Computed values

Task: estimate the RPBE//r2SCAN+rVV10 result for the reaction La(CH3COO)2* + Cl* + CH3COOH(g) → La(CH3COO)3* + HCl(g) at a top La atom (originally bonded to 8 Cl) on LaCl3 (10-10) surface (1.96 nm² cell) (remark: not checked against measurements).
Answer: reaction energy of the ligand's uptake 0.51 eV

Q: What does LAK on r2SCAN geometries give for a Ga atom (bonded to 4 O; 3.93 Å from the defect) at an O vacancy holding two H (charge +2; as one H on metal and a hydroxyl; the missing O was bonded to 1 In and 2 Ga; nearest metals Ga at 1.8 Å, Ga at 2.0 Å, In at 2.6 Å, In at 3.3 Å and In at 3.3 Å) in amorphous In-Ga oxide (In:Ga = 2:1) (remark: such values missed their lab check; a learned potential made the glass; includes a lasting rearrangement of the glass)?
A: The quadrupole coupling C_Q of ⁷¹Ga is 27.6 MHz.